Simulation summary

interstitial H near the interface of amorphous HfO2 on monolayer WSe2, 5.6 Å into the amorphous HfO2 from interface 2, bonded to 1 O at charge +1, bonded to 3 Hf at charge -1 | HSE06+D3(BJ) (remark: one site in one model; one charge is only metastable; this method missed its lab check; includes rebonding) | unrelaxed 0 → -1 transition level above the valence band of monolayer WSe2: 1.99 eV | ionic relaxation energy in charge state -1 after a vertical transition from charge state 0: 2.23 eV | ΔQ between the relaxed geometries of charge states 0 and -1: 15.4 amu^½ Å